Simulation summary

* F-Si(100) surface (2×1, 1 F on each dimer atom), etch step (*Si)2(*SiF)SiF + HF(g) → (*Si)2SiF2 + *SiHF (HF breaking the Si-Si dimer bond; biaxially strained by +2%), supercell cross-section 1.23 nm²: HSE06-D3(BJ)//r²SCAN+rVV10 with a ωB97M-V cluster correction (remark: r2SCAN+rVV10 missed its lab check on barriers) E$_a$ (from the adsorbed state) 1.51 eV, ΔE$_{TS}$ vs. isolated reactants 1.25 eV, back-reaction barrier 2.98 eV, ΔE‡_overall (maximum of E$_j$ − E$_i$ with state j after state i) 1.51 eV
* amorphous SiO2 with 4.1 OH per nm², reaction O-H* + O-SiHCl2* → (O)2SiHCl* + HCl (later ligand exchange; following O-H* + SiHCl3 → O-SiHCl2* + HCl; the grafted Si is bonded to one O of the surface), 1.45 nm² cell: ωB97M-V//r²SCAN+rVV10 (remark: r2SCAN+rVV10 missed its lab check on barriers; one patch of a glass that a learned potential made) activation barrier 1.10 eV, activation energy of the reverse reaction starting from the adsorbed products 1.17 eV, ΔE‡_overall, largest rise from any state to a subsequent one, desorption step included 1.16 eV